DFT results

With optB88-vdW//rev-vdW-DF2, we obtain for CH3C(ads) → CH2C(ads) + H(ads) on Si-terminated RhSi(011) (MnP type, axes b < a < c) (remark: the same calculation in rev-vdW-DF2 missed its lab check) a reaction barrier measured from the adsorbed reactant of 0.66 eV.